AM05 run on LuInNb2O8 (Cm) finished: hole mass (harmonic mean over directions) = 3.331 m_e
PBEsol run on BaSb2B2O7 (R32) finished: hole mass (harmonic mean over directions) = 1.053 m_e, shear modulus (Hill average) = 25.35 GPa, Young's modulus (Hill average) = 68.92 GPa, elastic constant C11 = 158.5 GPa, elastic constant C12 = 81.72 GPa
r²SCAN run on Cu4Zr2Se5S (Cm) (remark: doubtful) finished: hole mass (harmonic mean over directions) = 0.834 m_e
TASK run on Na2HPS4 (P1) finished: hole mass (harmonic mean over directions) = 1.812 m_e
TM run on LuInSi2O7 (C2) finished: hole mass (harmonic mean over directions) = 2.867 m_e
PBEsol run on MgGa2GeN4 (Pmm2) (remark: doubtful) finished: hole mass (harmonic mean over directions) = 1.228 m_e
LDA run on KN3 (R-3m) finished: hole mass (harmonic mean over directions) = 1.811 m_e
optB88-vdW run on Lu2Si2O7 (Fd-3m) finished: hole mass (harmonic mean over directions) = 1.349 m_e
SCAN+rVV10 run on CaCd2ZnTe4 (R3m) finished: hole mass (harmonic mean over directions) = 0.393 m_e
PBEsol run on KNa3TiS4 (P-43m) finished: hole mass (harmonic mean over directions) = 3.212 m_e, shear modulus (Hill average) = 3.86 GPa, Young's modulus (Hill average) = 10.71 GPa, elastic constant C11 = 33.20 GPa, elastic constant C12 = 7.38 GPa
TASK run on FrGaO2 (I-42d) finished: hole mass (harmonic mean over directions) = 2.191 m_e
PBEsol run on MgZnSe2 (Pmc2_1) finished: hole mass (harmonic mean over directions) = 0.378 m_e, shear modulus (Hill average) = 19.18 GPa, Young's modulus (Hill average) = 51.55 GPa, Poisson's ratio (Hill average) = 0.344, longitudinal speed of sound in a polycrystal = 4.362 km/s
r²SCAN run on ScAlTa2O8 (Cmmm) finished: hole mass (harmonic mean over directions) = 1.949 m_e
HLE16 run on BeGeN2 (I-42d) finished: hole mass (harmonic mean over directions) = 0.605 m_e
r²SCAN run on Na2PbCdCl6 (R3) finished: hole mass (harmonic mean over directions) = 1.841 m_e
MGGAC run on MgCdZn2Te4 (I-42m) finished: hole mass (harmonic mean over directions) = 0.365 m_e